Simulation summary

r²SCAN run on Pt2MgLi3H12 [P-4m2] finished: bulk modulus = 44 GPa
r²SCAN run on Mn2NiAl2B2 [Cmmm] finished: bulk modulus = 140 GPa